Calculated properties

ScTaZnAs (space group Pmmn) was studied in DFT-LDA, where its calculated band gap equals 0.00 eV.

ZnGeN2 (zinc germanium nitride) (space group R3m) was studied in DFT-LDA, where its elastic constant C44 equals 71.93 GPa.

ScNbSn4 (space group I422) (+1.5% isotropic strain within the (110) plane) was studied in r2SCAN+rVV10, where its density of states within about 0.2 eV of the Fermi level equals 0.672 states/eV per atom.

Within DFT (PBE), TiV2NbO8 (space group Cmm2) (uniaxially strained by -1% along [001]) is found to have a density of states within about 0.4 eV of the Fermi level of 0.363 states/eV per atom, a spin polarisation near the Fermi level of 89.26 % and a largest spin moment on one atom of 1.366 μB.

Within PET-MAD-S 1.6 (machine-learned potential), Ge5Si3 (space group P3m1) (uniaxially strained by +2.4% along [1-100]) is found to have a volume of 22.1 Å³/atom.

Au2In3Sn (space group R3m) (uniaxially strained by +0.5% along [1-100]) was studied in DFT (PBEsol), where its lattice constant a equals 4.655 Å, its lattice constant c equals 22.80 Å, its density equals 10.01 g/cm³, its mean distance to the nearest neighbour equals 2.831 Å, its shortest distance from In to its first shell of neighbours equals 2.816 Å and its longest distance from In to its first shell of neighbours equals 2.885 Å.

Within optB88-vdW, HfRuB (space group P-62m) (on the lattice of HfFeB) is found to have a density of states within about 0.2 eV of the Fermi level of 0.304 states/eV per atom.

Within DFT (PBE), Al2PAs (space group Cm) (remark: doubtful) is found to have a mean electron mass of 0.32 m_e.